[revM11] rhombohedral indium(II) selenide, +2% strain applied along the [1-100] axis: calculated smallest direct gap = 4.847 eV; vs measured: unstrained InSe (rhombohedral, R3m): smallest direct gap = 1.35 eV
[BEEF-vdW] CrTe₅ (space group No. 63): magnetic moment = 0.3 Bohr magnetons per atom
[PBEsol+SOC] copper monoxide (space group No. 131): DOS near EF (about ±0.2 eV) = 0.551 states/eV per atom, average electron speed at the Fermi level = 3.006 10⁵ m/s
[DFT-HSE06] GeSb₄S₇ (space group No. 164) (remark: doubtful: it includes the strain energy of another functional's geometry): heat of formation = -0.1 eV/atom